Calculated properties

RbMg₂AsSe (space group I4̄m2, tetragonal), Rbᵢ× center, under -1% of biaxial strain in the (001) plane (on the ordered crystal's own axes), 25-atom cell, from the pure elements by PBEsol → defect formation energy -0.31 eV
Ca2Be4As3P (space group P1), neutral P-on-As antisite (site 3 of 3), 50-atom cell, from the pure elements by r2SCAN → defect formation energy -0.22 eV
ordered GaSe₀.₅S₀.₅, Se_S× center in a sheet, 36-atom cell, from the pure elements by PBE → defect formation energy 0.08 eV
PtCu₅ (space group Cmmm, orthorhombic), V_Cu× center (site 2 of 3), 36-atom cell, Pt-rich by r2SCAN → defect formation energy 1.15 eV